Simulation summary

Calculations on a (11-20)-oriented LaAuO surface (space group R-3m, #166) (film thickness 8.1 Å) with vdW-DF2 yield an electron affinity of 2.82 eV. Calculations on a (001)-oriented L-Mg2NF surface (film thickness 10.0 Å) with MS-B86bl yield an electron affinity of 1.81 eV. With TASK, we obtain for a two-dimensional crystal of Y2CBr2 (space group R-3m, #166) (2 layers thick) an electron affinity of 4.21 eV. With DFT-HSE06, we obtain for the (101) surface of Rb2OsO4 (space group I-42m) (15.2 Å film) an electron affinity of 2.17 eV. Calculations on a sheet of NiO2 (space group P63mc) (4 layers) with r2SCAN+rVV10 yield an electron affinity of 7.12 eV. Calculations on the (0001) surface of SiGe (space group P-6m2) (12.9 Å film, hydrogen-capped) with DFT-PBEsol yield an electron affinity of 3.74 eV. With HISS, we obtain for a (001) film of CaSn2Te3 (about 13 Å thick ({110} on the underlying cubic axes)) an electron affinity of 4.57 eV. Calculations on a (010)-oriented Sr3SeTe2 surface (space group Immm, #71) (film thickness 13.0 Å) with DFT-PBEsol yield an electron affinity of 2.71 eV. Calculations on a two-dimensional crystal of CoC4N2H8O4 (space group C2/m, #12) (1 ML) with r2SCAN+D3(BJ) yield an electron affinity of 3.38 eV. Calculations on a (100)-oriented MgGaAs surface (space group C2, #5) (film thickness 7.4 Å) with DFT-HSE06 yield an electron affinity of 4.11 eV. With DFT-r2SCAN, we obtain for a two-dimensional crystal of NbS2H an electron affinity of 4.38 eV. With DFT-r2SCAN, we obtain for a (010)-oriented surface of potassium hexafluoroarsenate (KAsF6) (space group C2/m, #12) (film thickness 3.8 Å) an electron affinity of 2.81 eV. With DFT (LDA), we obtain for a (100)-oriented BaSbO2Cl surface (space group Cmcm, #63) (film thickness 11.6 Å) an electron affinity of 3.46 eV. Calculations on a (001)-oriented InSeO3F surface (space group P-1, #2) (film thickness 13.1 Å) with vdW-DF3-opt1 yield an electron affinity of 4.16 eV. With WC, we obtain for a (010)-oriented Ag2AuGaF6 surface (space group C2/m, #12) (film thickness 8.5 Å) an electron affinity of 4.90 eV. Calculations on a (100)-oriented GaAl2N3 surface (space group I-4m2, #119) (film thickness 6.3 Å) with r2SCAN+D3(BJ) yield an electron affinity of 3.26 eV. With DFT (LDA), we obtain for a two-dimensional crystal of InSbS (space group C2/m, #12) (1 ML) an electron affinity of 3.77 eV. Calculations on the (100) surface of Li2TlMnBr6 (space group P-1) (10.4 Å film) with HSEsol (remark: doubtful: the cells may differ in a second way, such as a distortion that only some of them made, so their differences needn't come from the stated change) yield an electron affinity of 6.25 eV. With TM, we obtain for a (001)-oriented surface of yttrium disulfide (YS2) (space group P21/c, #14) (film thickness 11.6 Å) an electron affinity of 3.80 eV. With DFT-r2SCAN, we obtain for a (100)-oriented InAl2As3 surface (space group Cmc21, #36) (film thickness 12.3 Å) an electron affinity of 3.82 eV. Calculations on a (11-20)-oriented NaLiBe2As2 surface (space group P-3m1, #164) (film thickness 3.8 Å) with DFT-HSE06 yield an electron affinity of 2.26 eV. With DFT-PBEsol, we obtain for the (110) surface of RbCl2F (space group P4/mmm) (14.0 Å film) an electron affinity of 3.83 eV. With DFT-r2SCAN, we obtain for the (010) surface of MgCdS2 (space group Pmmn) (10.6 Å film) an electron affinity of 3.64 eV. Calculations on a (001)-oriented LiGaSi2O6 clinopyroxene surface (space group C2/c, #15) (film thickness 9.9 Å) with r2SCAN+D4 yield an electron affinity of 3.61 eV. With DFT-PBEsol, we obtain for a (001)-oriented surface of calcium hexafluorotitanate (CaTiF6) (space group Fm-3m, #225) (film thickness 12.3 Å) an electron affinity of 4.63 eV. Calculations on a thin (110)-oriented layer of Tl5BiTe4 (~9 Å thick, indexed on the ordered crystal's axes, outermost Tl replaced by In) with DFT-PBEsol yield an electron affinity of 3.84 eV. Calculations on a (001)-oriented surface of aluminium vanadate (AlVO4) (space group C2/m, #12) (film thickness 18.1 Å) with DFT-PBEsol yield an electron affinity of 4.93 eV. With WC, we obtain for a (010)-oriented Ba2GaSnAs surface (space group P21/m, #11) (film thickness 6.9 Å) an electron affinity of 2.95 eV. Calculations on a (11-20)-oriented Pb4SnS4Te surface (space group R3m, #160) (film thickness 4.2 Å) with DFT (LDA) yield an electron affinity of 3.38 eV. Calculations on a (101)-oriented SrGaAlSe4 surface (space group P4/nbm, #125) (film thickness 4.8 Å) with DFT-PBEsol yield an electron affinity of 3.27 eV. Calculations on a (100)-oriented tetragonal zircon BVO surface (film thickness 11.0 Å) with DFT-r2SCAN yield an electron affinity of 4.88 eV. Calculations on a substitutional Rh impurity at the Co site in a sheet of AuCoF6 (substituted fraction x = 1/4) with DFT-r2SCAN yield an electron affinity of 7.40 eV.